DFT results

Within HSE, a neutral Au vacancy (site 4 of 4) in Au4Ga3Sn3 (space group P3m1) (40-atom cell) is found to have a density of states within about 0.4 eV of the Fermi energy of 0.303 states/eV per atom.
orthorhombic Ga2AgCuPt4 (space group #65) was studied in r²SCAN, where its density of states within about 0.4 eV of the Fermi energy equals 0.247 states/eV per atom and its Pt2CuGa–Pt2AgGa mixing energy (I4/mmm endmembers as reference) equals 11.81 meV atom⁻¹.
Titanium incorporated on the ytterbium sublattice (TiYb) in C15 Co2Yb (x_Ti = 12.5%) was studied in r²SCAN (remark: doubtful; 4f moments left out), where its density of states within about 0.4 eV of the Fermi energy equals 0.844 states/eV per atom, its DOS spin polarization near EF equals -69.37 %, its total magnetization of the cell equals 20.07 Bohr magnetons and its largest atomic spin magnetic moment equals 1.611 Bohr magnetons.
Within GGA-PBEsol, a neutral ruthenium vacancy (VRu) (next to 4 Al, 3 Ta and 1 Ti) in trigonal Al3Ru6TaTi2 (space group #164) (calculated in a cell of 36 atoms) is found to have a density of states within about 0.4 eV of the Fermi energy of 0.649 states/eV per atom.
Within r2SCAN+rVV10, Cr3Au5 (space group Cmmm) (remark: not the ground state) is found to have a density of states within about 0.4 eV of the Fermi energy of 0.579 states/eV per atom, a DOS spin polarization near EF of 44.74 % and a largest atomic spin magnetic moment of 3.966 Bohr magnetons.
Within v2-sregTM, a neutral selenium vacancy (Vac_Se) (site 4 of 4) in a sheet of V3WSe8 (calculated in a cell of 36 atoms) is found to have a density of states within about 0.4 eV of the Fermi energy of 0.430 states/eV per atom, a DOS spin polarization near EF of -7.48 %, a total magnetization of the cell of 3.873 Bohr magnetons and a largest atomic spin magnetic moment of 0.655 Bohr magnetons.
A neutral copper antisite on the palladium site (CuPd) in tetragonal CuPd2Ta (space group #139) (calculated in a cell of 32 atoms) was studied in HISS, where its density of states within about 0.4 eV of the Fermi energy equals 0.424 states/eV per atom.
Platinum incorporated on the germanium sublattice (PtGe) (site 2 of 2) in trigonal Pd2Ge (space group #157) (on 1 of 9 sublattice sites) was studied in HSE03, where its density of states within about 0.4 eV of the Fermi energy equals 0.299 states/eV per atom.
Within GGA-PBEsol, a neutral zinc vacancy (VZn) (next to 3 Pd and 9 Zn) in hexagonal Zn5Pd (space group #189) (calculated in a cell of 36 atoms) is found to have a density of states within about 0.4 eV of the Fermi energy of 0.279 states/eV per atom.
Ag2AuNTe4 (space group P-421m) was studied in r2SCAN+SOC, where its density of states within about 0.4 eV of the Fermi energy equals 0.451 states/eV per atom.
Within N12, orthorhombic Pb3CuMn2Sc3 (space group #38) is found to have a density of states within about 0.4 eV of the Fermi energy of 0.932 states/eV per atom, a DOS spin polarization near EF of -37.21 % and a largest atomic spin magnetic moment of 3.015 Bohr magnetons.
orthorhombic AuPdNiTa (space group #22) was studied in HSE, where its density of states within about 0.4 eV of the Fermi energy equals 0.536 states/eV per atom, its Hill shear modulus equals 56.42 GPa, its modulus of elasticity (Hill average) equals 156.1 GPa, its TaPd2Au–TaNi2Au mixing energy (I4/mmm endmembers as reference) equals 36.76 meV atom⁻¹, its ν (Hill average) equals 0.383 and its speed of sound (longitudinal, polycrystalline) equals 4.421 km s⁻¹.
Within GGA-PBEsol, cadmium incorporated on the aluminum sublattice (CdAl) in cubic Al4MgCa (space group #216) (x_Cd = 25%) is found to have a density of states within about 0.4 eV of the Fermi energy of 0.520 states/eV per atom.
Silicon incorporated on the germanium sublattice (SiGe) (9-fold site) in monoclinic Au2Sr2Ge3 (space group #11) (on 1 of 12 sublattice sites) was studied in HSE, where its density of states within about 0.4 eV of the Fermi energy equals 0.262 states/eV per atom.
Magnesium incorporated on the silver sublattice (MgAg) in a sheet of TcAg2Br6 (on 1 of 8 sublattice sites) was studied in HSE (remark: doubtful: the cells may differ in a second way, such as a distortion that only some of them made, so their differences needn't come from the stated change), where its density of states within about 0.4 eV of the Fermi energy equals 0.409 states/eV per atom.
Within mTASK, Co3Pd2Ni3 (space group P3m1) is found to have a density of states within about 0.4 eV of the Fermi energy of 0.907 states/eV per atom, a DOS spin polarization near EF of -70.59 % and a largest atomic spin magnetic moment of 2.114 Bohr magnetons.
A neutral V-on-Hf antisite (site 2 of 2) in Hf4VC5 (space group R-3m) (30-atom cell) was studied in r²SCAN, where its density of states within about 0.4 eV of the Fermi energy equals 0.266 states/eV per atom.
monoclinic Ni3Pd2 (space group #6) was studied in HISS (remark: doubtful: the cells may be in different spin or electronic states, so their differences needn't come from the stated change), where its density of states within about 0.4 eV of the Fermi energy equals 0.276 states/eV per atom, its DOS spin polarization near EF equals -24.55 % and its largest atomic spin magnetic moment equals 1.390 Bohr magnetons.
A neutral carbon vacancy (VC) (site 2 of 6) in trigonal MoTiSiC3 (space group #156) (calculated in a cell of 48 atoms) was studied in GGA-PBEsol, where its density of states within about 0.4 eV of the Fermi energy equals 0.230 states/eV per atom.
A neutral tellurium antisite on the calcium site (TeCa) in orthorhombic Ag2CaTeSe4 (space group #74) (calculated in a cell of 32 atoms) was studied in DFT-LDA, where its density of states within about 0.4 eV of the Fermi energy equals 0.289 states/eV per atom.
A neutral platinum vacancy (VPt) in tetragonal AlCuPt2 (space group #139) (calculated in a cell of 32 atoms) was studied in GGA-PBEsol, where its density of states within about 0.4 eV of the Fermi energy equals 0.267 states/eV per atom.
Within HISS, a neutral niobium vacancy (VNb) in cubic Ni4IrNb (space group #216) (calculated in a cell of 24 atoms) is found to have a density of states within about 0.4 eV of the Fermi energy of 0.469 states/eV per atom, a DOS spin polarization near EF of -16.98 %, a total magnetization of the cell of 12.14 Bohr magnetons and a largest atomic spin magnetic moment of 0.819 Bohr magnetons.
Within GGA-PBEsol, magnesium incorporated on the indium sublattice (MgIn) (site 1 of 2) in tetragonal In3Pt12Mn (space group #123) (on 1 of 6 sublattice sites) is found to have a density of states within about 0.4 eV of the Fermi energy of 0.713 states/eV per atom, a DOS spin polarization near EF of 13.63 %, a total magnetization of the cell of 7.717 Bohr magnetons and a largest atomic spin magnetic moment of 3.669 Bohr magnetons.
Within r²SCAN, arsenic incorporated on the sulfur sublattice (AsS) (site 7 of 7) in trigonal SnW3S7Se (space group #156) (on 1 of 21 sublattice sites) is found to have a density of states within about 0.4 eV of the Fermi energy of 0.151 states/eV per atom.
Within r2SCAN+rVV10, Ge substituting for As (site 3 of 4) in CoPdAs6 (space group C2/m) (1 in 24) is found to have a density of states within about 0.4 eV of the Fermi energy of 0.344 states/eV per atom.
Within optB88-vdW, a neutral niobium vacancy (VNb) in monoclinic Ga3Nb4Ta (space group #15) (calculated in a cell of 32 atoms) is found to have a density of states within about 0.4 eV of the Fermi energy of 0.680 states/eV per atom.
Ca substituting for Mg in SrMgCu2Ga2 (space group C2/m) (1 in 4) was studied in HSEsol, where its density of states within about 0.4 eV of the Fermi energy equals 0.366 states/eV per atom.
Hf substituting for Nb in Nb2PdSi2 (space group P4/mbm) (1 in 12) was studied in GGA-PBEsol, where its density of states within about 0.4 eV of the Fermi energy equals 0.526 states/eV per atom.
Within GGA-PBEsol, tetragonal Zn5Pd4Rh (space group #123) is found to have a density of states within about 0.4 eV of the Fermi energy of 0.280 states/eV per atom.
Within TASK, silicon incorporated on the carbon sublattice (SiC) (site 2 of 2) in trigonal WNb4C2N3 (space group #156) (x_Si = 25%) is found to have a density of states within about 0.4 eV of the Fermi energy of 0.296 states/eV per atom.
Within DFT-LDA, monoclinic Re2Mo3S7Te3 (space group #8) is found to have a density of states within about 0.4 eV of the Fermi energy of 0.208 states/eV per atom.
Within SCAN, orthorhombic Fe2NbZrAsP (space group #31) is found to have a density of states within about 0.4 eV of the Fermi energy of 0.625 states/eV per atom.